First-principles data

1. orthorhombic Ge$_3$Pb$_5$O$_8$ in Imm2: vdW-DF-C09 heat of formation -1.22 eV/atom